## Ti2S3 (space group P-31c, No. 163), neutral S interstitial, supercell size: 40 atoms
r2SCAN results
density of states within about 0.4 eV of the Fermi level: 0.509 states/eV per atom

## La2Ir4AsP3 (space group P-4m2)
PBEsol results
density of states within about 0.4 eV of the Fermi level: 0.466 states/eV per atom

## In3Ag4Au5 (space group Cm, No. 8), neutral In vacancy (next to 3 Ag, 5 Au and 4 In), supercell size: 36 atoms
PBEsol results
density of states within about 0.4 eV of the Fermi level: 0.276 states/eV per atom

## TiRh3 (space group Pm-3m)
TM results
density of states within about 0.4 eV of the Fermi level: 0.878 states/eV per atom

## Ni2Ba3O6 (space group I4/mmm, No. 139), Cd incorporated on the Ni sublattice, 1/8 substitution
HSE06 results
density of states within about 0.4 eV of the Fermi level: 0.100 states/eV per atom
spin polarisation near the Fermi level: 48.23 %
net spin moment of the cell: 10 μB
largest spin moment on one atom: 1.978 μB

## MgLa2Ge2 (space group P4/mbm), neutral Ge vacancy, 30-atom cell
mBEEF results
density of states within about 0.4 eV of the Fermi level: 0.418 states/eV per atom

## CuCo2Sn2 (space group Pmma)
PBEsol results
density of states within about 0.4 eV of the Fermi level: 0.701 states/eV per atom
spin polarisation near the Fermi level: -11.74 %
shear modulus (Hill average): 61.91 GPa
Young's modulus (Hill average): 163.5 GPa
largest spin moment on one atom: 0.384 μB
Poisson's ratio (Hill average): 0.321

## Sc2Au2Zn3 (space group C2/m), neutral Zn interstitial, 28-atom cell
r2SCAN results
density of states within about 0.4 eV of the Fermi level: 0.461 states/eV per atom

## ZnRu2La5 (space group Fmmm, No. 69), neutral N in an interstitial position, supercell size: 32 atoms
r2SCAN results
density of states within about 0.4 eV of the Fermi level: 0.810 states/eV per atom

## B20 NiSi (space group P213, No. 198), Co incorporated on the Ni sublattice, doped with 12.5% cobalt
PBEsol results
density of states within about 0.4 eV of the Fermi level: 0.338 states/eV per atom

## IrHf4As (space group P4/mcc, No. 124)
r2SCAN results
density of states within about 0.4 eV of the Fermi level: 0.771 states/eV per atom

## ordered Hf0.5Zr0.5Zn2 (space group F-43m, No. 216)
mBEEF results
density of states within about 0.4 eV of the Fermi level: 0.953 states/eV per atom